We ran the study of adsorption in HSE06+D4 (starting from r2SCAN's structures) on the (001) surface of tetragonal WSi2 (space group I4/mmm) and found that its adsorption energy of N by HSE06+D4 is -0.93 eV, its adsorption energy of O by HSE06+D4 is -0.38 eV and its adsorption energy of N less that of O by HSE06+D4 is -0.542 eV. When GaZr₄N₃(0001) surface (space group P6₃/mmc, no. 194) is calculated with the study of adsorption in HSE06+D4 (starting from r2SCAN's structures), the adsorption energy of N by HSE06+D4 is -2.80 eV. We ran the study of adsorption in HSE06+D4 (starting from r2SCAN's structures) on Nb₅In₂(311̄) surface (space group C2/m, no. 12) and found that its adsorption energy of N by HSE06+D4 is -2.80 eV. We ran the study of adsorption in HSE06+D4 (starting from r2SCAN's structures) on Hf₅ZrN₆(101̄0) surface (space group P3m1, no. 156) and found that its adsorption energy of N by HSE06+D4 is -1.06 eV. We ran the study of adsorption in HSE06+D4 (starting from r2SCAN's structures) on a (001)-oriented surface of ZrSiS (zirconium silicon sulfide) (space group P4/nmm, no. 129) (slab: large) and found that its adsorption energy of N by HSE06+D4 is 1.59 eV. We ran the study of adsorption in HSE06+D4 (starting from r2SCAN's structures) on TiNiGe(101) surface (space group Pnma, no. 62) and found that its adsorption energy of N by HSE06+D4 is -2.42 eV, its adsorption energy of O by HSE06+D4 is -2.75 eV and its adsorption energy of N less that of O by HSE06+D4 is 0.329 eV.